Calculated properties

1. Ni₃OsAs₄Se₄(001) surface (P1), ISPIN = 1: r²SCAN surface energy 0.72 J/m²
2. Sr3Ca2As3 (P63/mcm), (0001) surface: r²SCAN surface energy 0.59 J/m²
3. Os₄ZnAl₆Si(001) surface (P2): r²SCAN (remark: may be polar) surface energy 2.11 J/m²
4. CoGeSb (P21/c), (011) surface: r²SCAN surface energy 0.93 J/m²
5. Zr₃WC₄(101̄2) surface (P6₃/mmc): r²SCAN (remark: perhaps lowered by a distortion) surface energy 2.64 J/m²
6. Y₃Cu₄Si₄(011) surface (Immm): r²SCAN surface energy 1.56 J/m²
7. ZnGa2SnN4 (Pmn21), (010) surface: r2SCAN+rVV10 surface energy 1.96 J/m²
8. Ni₂PdIrO₈(130) surface (Cmm2): r²SCAN surface energy 1.23 J/m²
9. AcAu₂(101̄2) surface (P6/mmm): r2SCAN+rVV10 surface energy 1.11 J/m²
10. NdOs4P12 (Im-3), (310) surface: r²SCAN surface energy 1.61 J/m²
11. ordered In₀.₂₅Al₀.₇₅N(331) surface (P4̄3m): r²SCAN (remark: may be polar) surface energy 2.50 J/m²
12. Cu₄CdZnGe₂O₈(101) surface (P1): r²SCAN (remark: may be polar) surface energy 0.66 J/m²